First-principles data

HSE06 run on O-site N dopant in a-InGaZnO4, oxygen site, original nearest neighbors: Ga 1.89 Å, Zn 2.02 Å, In 2.18 Å (remark: a learned potential made the glass; not checked against measurements, and a related check on crystals missed; one site in one model) finished: transition level (+/-) above E_v = 1.37 eV
r²SCAN+rVV10//rev-vdW-DF2 run on CHCH(O)CHC* → CCHCH(C)O* + H* on Ru(0001) (remark: not checked against measurements) finished: reaction energy with each species adsorbed separately = -0.36 eV
r²SCAN ΔSCF run on amorphous In-Ga oxide (In:Ga = 1:1), In atom (with a share of the trapped electrons; neighbours O at 2.10, 2.10 and 2.20 Å; nearest metal Ga at 2.60 Å; 2.92 Å from the defect) at interstitial H (charge -1; as a hydroxyl; nearest metals Ga at 2.5 Å, In at 2.6 Å, In at 2.8 Å, In at 2.9 Å and In at 3.0 Å) (remark: not checked against measurements; a learned potential made the glass; metals trap two of the electrons, and in HSE06 such forms are almost never as stable as charge +1; includes a lasting rearrangement of the glass; without the cell's charged background, about 0.2 eV higher per unit of positive charge) finished: In 3d XPS binding energy shift vs. the mean over In atoms in the defect-free film = -0.58 eV
r²SCAN+rVV10 run on amorphous HfO2 (6.7 F nm⁻²), ligand transfer F* + AlCl(CH3)2 → Cl* + AlF(CH3)2, which hands Cl to a top Hf atom (originally bonded to 5 F and 1 O), 1.19 nm² supercell (remark: one patch of a glass that a learned potential made; the surface is metastable, as it has a lower form) finished: zero-point energy contribution to the activation energy from the adsorbed state = -0.01 eV, ZPE(TS) − ZPE(separated reactants) = 0.06 eV, ZPVE correction to the adsorption energy before reaction = 0.07 eV, ZPVE correction to ΔE_rxn (separated products relative to separated reactants) = 0.00 eV